DFT results

| Compound | Space group | Case | Method | Remark | Result |
|---|---|---|---|---|---|
| clean (1-102) face of Al2O3 in the alpha phase | - | N atom (bonded to 2 C, and to Al of the surface) of intact adsorbed pyridine, surface coverage 0.82 nm⁻² | PBEsol ΔSCF on r2SCAN+rVV10 geometries | not checked against measurements | N 1s chemical shift relative to N bonded to 2 C in gas-phase C5H5N 0.94 eV |
| Ru(0001), with a full layer of H in fcc hollows | - | N atom (in a molecule with no bond to the surface; bonded to 2 N) of intact adsorbed benzotriazole, coverage 0.99 per nm² | RPBE ΔSCF on r2SCAN+rVV10 geometries | not checked against measurements; a charge-transfer final state, so the main line may lie higher | core-level N 1s binding-energy shift (relative to N bonded to 2 N in gaseous benzotriazole, after adding the adsorbate-free surface's work function) -1.62 eV |
| bare RuAl(110) | - | N atom (in C2H5N; bonded to 2 C, and to Al and Ru of the surface) of reacted Ta(NMe2)5 (split into C8H24N4Ta (on Al and Ru), C2H5N (on Al and Ru) and H (on Ru)), coverage 1.00 per nm² | PBEsol ΔSCF on r2SCAN+rVV10 geometries | not checked against measurements; other products may be lower | core-level N 1s binding-energy shift (relative to N bonded to 2 C and Ta in gaseous Ta(NMe2)5, a mean over 5 such atoms, after adding the adsorbate-free surface's work function) 0.78 eV |
| (2×1)-reconstructed Ge(100) surface with each dimer atom capped by one Cl | - | N atom (in C8H24HfN4; bonded to 2 C and Hf, and to Ge of the surface) of reacted Hf(NMe2)4 (turned into C8H24ClHfN4 (with Cl from the slab, on Ge)), surface coverage 0.78 nm⁻² | HSE06 ΔSCF on r2SCAN+rVV10 geometries | not checked against measurements; other products may be lower | N 1s CLS vs. the N site with one Hf and 2 C as bonded neighbours in gas-phase TDMAHf 1.44 eV |
| β-Si3N4(0001) (6.0 NH2/nm², 6.0 NH/nm²) | - | N atom (in C4H12N2Si; bonded to 2 C and Si; N-C 1.45 Å, N-Si 1.71 Å) of the adsorbed product of the step N-SiH(NMe2)2* + H → N-SiH(NMe2)(NMeCH2)* + H2 (earlier: SiH(NMe2)3 binds at N-H and loses NMe2 as HNMe2), surface coverage 0.67 nm⁻² | HSE06 ΔSCF on r2SCAN+rVV10 geometries | not checked against measurements; the product may have lower forms | ΔBE(N 1s) vs. N bonded to 2 C and Si in SiH(NMe2)3(g) -1.10 eV |
| α-cristobalite SiO2(101) with 4.9 single silanols per nm² | - | N atom (in C16H41N4Nb; bonded to H, 2 C and Nb; donating an H bond to O; N-C 1.49 Å, N-Nb 2.38 Å) of reacted Nb(NtBu)(NEt2)3 (turned into C16H41N4Nb (with H2 from the slab, on O)), coverage 0.61 per nm² | HSE06 ΔSCF on r2SCAN+rVV10 geometries | not checked against measurements; other products may be lower | core-level N 1s binding-energy shift (relative to N bonded to 2 C and Nb in gaseous Nb(NtBu)(NEt2)3, a mean over 3 such atoms) 2.93 eV |
| nitrogen-containing SiO2 on the ±(0001) surfaces of 4H-SiC | - | N atom (bonded to 1 H at 1.03 Å and 3 Si at 1.87 to 1.96 Å; bonded to the added H; 0.9 Å into the 4H-SiC from the interface at the C face (000-1) of 4H-SiC) at interstitial H (charge +1; 0.1 Å into the amorphous SiO2 from the interface at the C face (000-1) of 4H-SiC) in a stack | PBEsol ΔSCF on HSE06 geometries | atoms' shifts narrowly missed their lab check; one small model of the interface | defect-induced shift in the N 1s binding energy of the same atom 2.45 eV; N 1s chemical shift due to initial-state effects, relative to the same atom in the defect-free system 2.29 eV; final-state term of ΔEB(N 1s) relative to the same atom in the defect-free model 0.16 eV |
| AlN(10-10) with coadsorbed NH2 and H, one on each first-layer Al and N atom, respectively | - | N atom (in CH6AlN2; bonded to H, N and Al; accepting 2 H bonds from N, donating an H bond to N) of the adsorbed product of the step N-AlMe2* + N2H4 → N-AlMe(NHNH2)* + CH4 (earlier: AlMe3 monomer binds at N-H and loses Me as CH4), surface coverage 1.08 nm⁻² | r2SCAN ΔSCF on r2SCAN+rVV10 geometries | not checked against measurements; the product may have lower forms | N 1s binding energy shift relative to N bonded to 2 H and N in gas-phase N2H4 -3.64 eV; initial-state contribution to the N 1s core-level shift relative to N bonded to 2 H and N in gas-phase N2H4 -1.32 eV; final-state contribution to the N 1s core-level shift relative to N bonded to 2 H and N in gas-phase N2H4 -2.32 eV |
| bare Mo(110) surface | - | N atom (bonded to 2 C and Ta, and to Mo of the surface; one of 2 alike) of intact adsorbed Ta(NtBu)(NEt2)3, surface coverage 0.65 nm⁻² | r2SCAN ΔSCF on r2SCAN+rVV10 geometries | not checked against measurements | core-level N 1s binding-energy shift (relative to N bonded to 2 C and Ta in gaseous Ta(NtBu)(NEt2)3, after adding the adsorbate-free surface's work function) 0.02 eV; initial-state part of the N 1s shift (relative to N bonded to 2 C and Ta in gaseous Ta(NtBu)(NEt2)3, after adding the adsorbate-free surface's work function) 2.08 eV; final-state (screening) part of the N 1s shift (relative to N bonded to 2 C and Ta in gaseous Ta(NtBu)(NEt2)3, after adding the adsorbate-free surface's work function) -2.06 eV |
| clean C54 TiSi2(001) surface | - | N atom (in C9H17N2Zr; bonded to 2 C and Zr) of reacted ZrCp(NMe2)3 (split into C9H17N2Zr (on Si and Ti) and C2H6N (on Ti)), surface coverage 0.64 nm⁻² | r2SCAN ΔSCF on r2SCAN+rVV10 geometries | not checked against measurements; the thin slab distorts; the surface is metastable, as it has a lower form; other products may be lower | core-level N 1s binding-energy shift (relative to N bonded to 2 C and Zr in gaseous ZrCp(NMe2)3, a mean over 3 such atoms, after adding the adsorbate-free surface's work function) -1.20 eV; initial-state part of the N 1s shift (relative to N bonded to 2 C and Zr in gaseous ZrCp(NMe2)3, a mean over 3 such atoms, after adding the adsorbate-free surface's work function) 0.76 eV; final-state (screening) part of the N 1s shift (relative to N bonded to 2 C and Zr in gaseous ZrCp(NMe2)3, a mean over 3 such atoms, after adding the adsorbate-free surface's work function) -1.96 eV |
| bare Ta(110) | - | N atom (in C6H18N3Si; bonded to 2 C and Si, and to Ta of the surface; one of 2 alike) of reacted SiH(NMe2)3 (split into C6H18N3Si (on Ta) and H (on Ta)), coverage 0.81 per nm² | PBEsol ΔSCF on r2SCAN+rVV10 geometries | not checked against measurements; other products may be lower | chemical shift ΔEb of the N 1s core level, vacuum-referenced by adding the adsorbate-free surface's work function, relative to N bound to 2 C and Si in an isolated HSi(NMe2)3 molecule 0.19 eV |
| HfSiO4 | I4_1/amd | (N_{O} + Si_{Hf}) complex, charge +3, atom: N with 2 O at 1.46 Å, 1 Si at 1.85 Å and 1 Hf at 2.91 Å, part of the defect | HSE06 ΔSCF on r2SCAN geometries | such values missed their lab check | N 1s BE shift referenced to the nitrogen-on-oxygen defect with charge -1 8.28 eV |
| fluorinated monoclinic HfO2(-111) surface (18.3 F/nm²) | - | N atom (bonded to N and C, and to Hf of the surface) of intact adsorbed benzotriazole, surface coverage 0.76 nm⁻² | r2SCAN ΔSCF on r2SCAN+rVV10 geometries | not checked against measurements; the surface is metastable, as it has a lower form; a bond of the surface opens | core-level N 1s binding-energy shift (relative to N bonded to N and C in gaseous benzotriazole) 1.99 eV; initial-state part of the N 1s shift (relative to N bonded to N and C in gaseous benzotriazole) 3.43 eV; final-state (screening) part of the N 1s shift (relative to N bonded to N and C in gaseous benzotriazole) -1.44 eV |
| hexagonal La2O3 | - | (N_{O} + Si_{La}) complex, charge +2, on the O site with 4 La at 2.37 to 2.45 Å, atom: N with 1 O at 1.54 Å, 1 Si at 1.77 Å and 2 La at 2.61 to 2.66 Å, part of the defect | r2SCAN ΔSCF | such values missed their lab check | N 1s BE shift referenced to the nitrogen-on-oxygen defect with charge -1 3.46 eV; N 1s initial-state CLS vs. N_O (q = -1) 2.74 eV; N 1s XPS shift due to final-state effects (referenced to nitrogen substituting for oxygen in the -1 charge state) 0.72 eV |
| clean Si(100)-p(2×2) with buckled dimers | - | N atom (bonded to 2 C and Ta, and to Si of the surface; one of 2 alike) of intact adsorbed Ta(NtBu)(NEt2)3, surface coverage 0.42 nm⁻² | HSE06 ΔSCF on r2SCAN+rVV10 geometries | not checked against measurements; at best metastable, as a reacted form is lower | shift in N 1s binding energy relative to N bonded to 2 C and Ta in gaseous TBTDET 1.29 eV |
| bare Cu(100) surface | - | N atom (bonded to 5 Cu of the surface) of adsorbed atomic N, surface coverage 0.99 nm⁻² | r2SCAN ΔSCF on r2SCAN+rVV10 geometries | not checked against measurements | N 1s BE shift from N with 3 bonded H neighbors in NH3 vapor (WF of the adsorbate-free surface added) -4.62 eV; N 1s binding-energy shift excluding final-state relaxation, with the pre-adsorption surface work function added (reference: N bonded to 3 H in gas-phase NH3) 1.51 eV; final-state (FS) term of the N 1s CLS (ref. N bound to 3 H in NH3 gas, adsorbate-free surface WF added) -6.13 eV |
| bare Ir(111) | - | N atom (in C8H24N4Ta; bonded to 2 C and Ta, and to Ir of the surface; one of 2 alike) of the adsorbed product of the step Ta(NMe2)5 → Ta(NMe2)4* + NMe2*, coverage 0.98 per nm² | r2SCAN ΔSCF on r2SCAN+rVV10 geometries | not checked against measurements; the product may have lower forms | core-level N 1s binding-energy shift (relative to N bonded to 2 C and Ta in gaseous Ta(NMe2)5, a mean over 5 such atoms, after adding the adsorbate-free surface's work function) 0.90 eV; initial-state part of the N 1s shift (relative to N bonded to 2 C and Ta in gaseous Ta(NMe2)5, a mean over 5 such atoms, after adding the adsorbate-free surface's work function) 3.16 eV; final-state (screening) part of the N 1s shift (relative to N bonded to 2 C and Ta in gaseous Ta(NMe2)5, a mean over 5 such atoms, after adding the adsorbate-free surface's work function) -2.26 eV |
| amorphous InGaZnO4 with 6.9 OH per nm² | - | N atom (in C12H29N3Ta; bonded to 2 C and Ta) of the adsorbed product of the step O-H* + Ta(NtBu)(NEt2)3 → O-Ta(NtBu)(NEt2)2* + HNEt2, coverage 0.86 per nm² | r2SCAN ΔSCF on r2SCAN+rVV10 geometries | not checked against measurements; one small patch, and a learned potential made the glass; the surface is metastable, as it has a lower form; the product may have lower forms | shift in N 1s binding energy relative to N bonded to 2 C and Ta in gaseous TBTDET -0.59 eV; initial-state part of the N 1s shift (relative to N bonded to 2 C and Ta in gaseous Ta(NtBu)(NEt2)3) 0.26 eV; final-state (screening) part of the N 1s shift (relative to N bonded to 2 C and Ta in gaseous Ta(NtBu)(NEt2)3) -0.85 eV |
| non-crystalline Al2O3 confined between the (001) faces of two TiN electrodes | - | N atom (bonded to 6 Ti at 2.10 to 2.12 Å; 3.0 Å from the defect's centre; 2.1 Å into the electrode from the electrode's other outer plane) at O on N's site (4.2 Å into the electrode from the electrode's outer plane) in a stack | r2SCAN ΔSCF | atoms' shifts narrowly missed their lab check; one small model of the interface; the stack has a lower, rebuilt form | defect-induced shift in the N 1s binding energy of the same atom 0.10 eV |
| α-GaN | - | (In_{Ga} + Mg_{Ga}) complex, charge -1, atom: N with 2 Ga at 1.89 Å, 1 Mg at 2.02 Å and 1 In at 2.08 Å, 2.0 Å from the defect | HSE06 ΔSCF on r2SCAN geometries | such values missed their lab check | N 1s binding energy shift with respect to the pristine bulk -1.21 eV |
| Si3N4 with an overlayer of SiO2 | - | N atom (bonded to 3 Si at 1.85 to 1.87 Å and 1 Se at 1.93 Å; bonded to the added Se; 3.4 Å into the amorphous Si3N4 from the interface) at an N dangling bond (backed by two Si) with Se in place of the N (charge +2; 5.3 Å into the amorphous Si3N4 from the interface) in a stack | r2SCAN ΔSCF on HSE06 geometries | atoms' shifts narrowly missed their lab check; one small model of the interface | ΔBE(N 1s) vs. the interior mean of defect-free amorphous Si3N4 2.31 eV |
| SiO2 on the polar faces of GaN | - | N atom (bonded to 1 Ge at 1.78 Å and 3 Ga at 2.04 to 2.06 Å; bonded to the added Ge; 1.3 Å into the GaN from the interface at the Ga face (0001) of GaN) at a Ga dangling bond (backed by three N) with Ge in place of the Ga (charge +2; 1.2 Å into the GaN from the interface at the Ga face (0001) of GaN) in a stack | PBEsol ΔSCF on HSE06 geometries | atoms' shifts narrowly missed their lab check; one small model of the interface; a final state kept from drawing electrons into an empty level | defect-induced shift in the N 1s binding energy of the same atom 1.85 eV; N 1s chemical shift due to initial-state effects, relative to the same atom in the defect-free system 2.01 eV; final-state term of ΔEB(N 1s) relative to the same atom in the defect-free model -0.16 eV |
| clean anatase TiO2(101) surface | - | N atom (bonded to H and 2 C, and to Ti of the surface) of intact adsorbed HNMe2, surface coverage 0.86 nm⁻² | r2SCAN ΔSCF on r2SCAN+rVV10 geometries | not checked against measurements | N 1s binding energy shift referenced to N bonded to H and 2 C in gaseous HNMe2 0.55 eV; initial-state part of the N 1s shift (relative to N bonded to H and 2 C in gaseous HNMe2) 2.36 eV; final-state (screening) part of the N 1s shift (relative to N bonded to H and 2 C in gaseous HNMe2) -1.81 eV |
| ZnO(0001) (wurtzite, hydroxylated, 5.6 bridging OH/nm²) | - | N atom (in C2H7GaNO; bonded to 2 C and Ga, and to Zn of the surface) of the adsorbed product of the step O-Ga(NMe2)2* + H2O → O-Ga(NMe2)(OH)* + HNMe2 (earlier: Ga(NMe2)3 monomer binds at O-H and loses NMe2 as HNMe2), surface coverage 0.92 nm⁻² | PBEsol ΔSCF on r2SCAN+rVV10 geometries | not checked against measurements; the slab has an unscreened polarization field; the product may have lower forms | core-level N 1s binding-energy shift (relative to N bonded to 2 C and Ga in gaseous Ga(NMe2)3) -1.78 eV |